crystal; symmetry; functional; Allen–Dynes logarithmic average frequency [meV]; λ⟨ω²⟩ [meV²]
ZnRh2B2; No. 139; DFT-PBEsol; 24.0; 249